Within PBEsol on HSE06 geometries, Y on Al's site in wurtzite AlN (space group P63mc) (charge +1, spin 1/2, about Cs symmetry, nucleus: N with 4 Al at 1.85 to 1.91 Å, 2.78 Å from the atom with the most spin, mean of 2 alike) is found to have an isotropic part of the nitrogen-14 hyperfine tensor of 1.23 MHz, a ¹⁴N anisotropic hyperfine constant b (A∥ = a + 2b) of 3.47 MHz, a CQ(¹⁴N) of 0.15 MHz and a spin density integrated over the atom's Voronoi cell of 0.066 electrons.